Computed values

Mo(NH)(OH)Cl2* on the Mo/N-terminated β-Mo2N(001) surface by rev-vdW-DF2 (remark: the program warned about an electronic state) → intra-adsorbate N–H bond length 1.03 Å, intra-adsorbate Mo–O bond length 2.07 Å, intra-adsorbate O–H bond length 0.98 Å
Ti(NH2)F3 adsorbed on the N/Ti-terminated TiN(100) surface by rev-vdW-DF2 → intra-adsorbate N–H bond length 1.02 Å
Ta(NH2)(HF) on N-terminated ε-TaN(10-11) by rev-vdW-DF2 (remark: some starts fell apart, so it may be short-lived) → intra-adsorbate N–H bond length 1.02 Å
CH2C(CH2)NH adsorbate on a Ni/Si-terminated NiSi(010) slab (bulk axes b < a < c) by rev-vdW-DF2 → intra-adsorbate N–H bond length 1.03 Å